Calculated properties

Compound  Space group  System  Method  Result
Ge₂NiPdPt₂  P3m1  -  MACE-MPA-0 (machine-learned potential)  ΔEf -0.36 eV per atom
gadolinium pyrogermanate  C2/m  neutral O monovacancy (V_{O}) (site 3 of 3), 33-atom supercell  DSH  calculated largest eigenvalue gap in the neighborhood of the Fermi level 5.512 eV; calculated energy separation between the highest filled and lowest empty states 5.512 eV; total spin magnetic moment of the cell 42 μ_B; maximum atom-resolved spin moment 6.979 μ_B